Simulation summary

DFT (r2SCAN) run on Mn2AlGa in No. 123 finished: net moment = 1.33 μB/atom
WC run on Pd2MnGa in Fm-3m, at 5 GPa finished: net moment = 1.04 μB/atom
rev-vdW-DF2 run on chromium sulfide chloride in No. 156 finished: net moment = 1.00 μB/atom
optB88-vdW run on MnPtCu2 in No. 123, under 2.5 GPa pressure finished: net moment = 1.13 μB/atom
HSE03 run on RuCo2NiAl4 in No. 123, (100) plane strained biaxially by +1.2% finished: net moment = 0.21 μB/atom
DFT (r2SCAN) run on ZrNi4Sb in No. 216, (001) plane strained biaxially by -1.2% finished: net moment = 0.18 μB/atom
DFT (PBEsol) run on Hf3Cr2In3 in No. 71, opposite spins on successive (110) layers finished: net moment = 0.00 μB/atom
LDA (VWN) run on FePd3 in No. 59, ↑↓↑↓ spin order finished: net moment = 0.00 μB/atom; vs expt.: FePd3 (Cu3Au type (L1_2), Pm-3m): saturation moment per atom 0.975 μB
vdW-DF2 run on L21 NbCo2Al, -1% axial strain in the [001] direction finished: net moment = 0.50 μB/atom; vs expt.: unstrained NbCo2Al (Fm-3m): saturation moment per atom 0.338 μB (at 4.2 or 5 K)
DFT (LDA) run on MgVO3 in No. 63, (100) plane strained biaxially by +1.6% finished: net moment = 0.20 μB/atom
DFT (PBEsol) run on Zr5PtFe4 in No. 123, opposite spins on successive (110) layers finished: net moment = 0.00 μB/atom
GAM run on barium iron tantalate in No. 123, (001) plane strained biaxially by +1.6% (remark: not the ground state) finished: net moment = 0.47 μB/atom
r2SCAN-L run on TaNi7 in Fm-3m (remark: doubtful) finished: net moment = 0.24 μB/atom
BEEF-vdW run on FeGaSi in C2/m finished: net moment = 0.12 μB/atom
hybrid DFT (HSE06) run on chromium(II) sulfide in No. 194, (0001) plane strained biaxially by +2.4%, remaining dimensions unchanged finished: net moment = 0.00 μB/atom
Hartree-Fock run on RbKMnF6 in No. 216, noncoplanar tetrahedral spin state finished: net moment = 0.00 μB/atom